DFT results

formula & space group & case & method & remark & result \\
\hline
reaction Ti(CH3)2Cp2* → Ti(CH3)2(Cp)* + (Cp)* on Si-terminated C54-TiSi2(111) precovered with 13.2 H per nm² & - & 1.82 nm² cell & harmonic transition-state theory on rev-vdW-DF2 & this method missed its lab check on clean surfaces' barriers; the surface itself rearranges; the layer rearranges into a lower form than its reference; the layer has a lower arrangement that the search missed; counts from the reactant's rearranged layer; the top may be too high, as its layer is in a higher form than the reactant's; the search may have missed a lower arrangement of the layer; may include a further rebuilding of the surface; a lower path may have been missed; may be too fast, as any rise to the separated fragments isn't counted & log10 kf(200 °C) in s⁻¹ -6.8; log10 kf(300 °C) in s⁻¹ -3.4; log10 kf(400 °C) in s⁻¹ -1.0 \\
β-Si3N4(0001) with surface densities of 6.0 nm⁻² for NH2 and 6.0 nm⁻² for NH & - & band of the antisymmetric N-H stretch of weakly hydrogen-bonded NH2 bonded to Si (2 modes per cell) at the reacting site after the step N-H* + Mo(NtBu)2(NMe2)2 → N-Mo(NtBu)2(NMe2)* + HNMe2, 1.5 nm² cell & rev-vdW-DF2 & such values missed their lab check in r2SCAN+rVV10; the product may have lower forms & intensity-weighted harmonic frequency ΣI_iω_i/ΣI_i 3492 cm-1 \\
surface decomposition of CH2CCHCC* to CHCCHCC* + H* on the Al termination of NiAl(100) & - & - & rev-vdW-DF2 & this method missed its lab check & forward activation barrier from the adsorbed reactant 0.89 eV \\
GaAl3P4 & P-43m & Pd on Ga's site, an ordered alloy, in the growth that favours it most, with chemical potentials relative to the elements of -0.74 eV for Pd and -0.68 eV for Ga & r2SCAN with HSE06 band edges & the defect may not keep this charge in a larger cell; not checked against measurements & formation energy (charge +3, Fermi level at VBM) 2.50 eV \\
dissociation of gaseous Cr(CO)5(PH3) into Cr(CO)5 and PH3 & - & - & r2SCAN-D4//ωB97X-D3(BJ) & not checked against measurements & dissociation energy at 0 K 1.54 eV \\
hydrogen-terminated diamond (111) surface with one H on each surface C & - & band of the rock of CH3 bonded to N (the highest in wavenumber of 4 such; 3 modes per cell) at the reacting site after the step C-H* + Hf(NMe2)4 → C-Hf(NMe2)3* + HNMe2, 0.9 nm² cell & rev-vdW-DF2 & not checked against measurements; the product may have lower forms & integrated IR absorption intensity per cell, polarised along the surface normal 9.3 km/mol \\
YAG (Y3Al5O12) & Ia-3d & Bi on Al's site, on the 16a site with 6 O neighbours at a mean 1.92 Å & DFT-r2SCAN & - & bismuth Bader net charge at a total defect charge of +2 2.68 e; bismuth Bader net charge at a total defect charge of +1 2.27 e; bismuth Bader net charge at a total defect charge of 0 1.97 e \\
bare Co(0001) & - & C atom (in CF; bonded to F, and to 3 Co of the surface) of reacted CF2 (split into CF (on Co) and F (on Co)), coverage 1.19 per nm² & RPBE ΔSCF on r2SCAN+rVV10 geometries & its lab check passed, but had no case like this; other products may be lower & BE(C 1s) relative to the Fermi edge with single-line experimental calibration 284.93 eV \\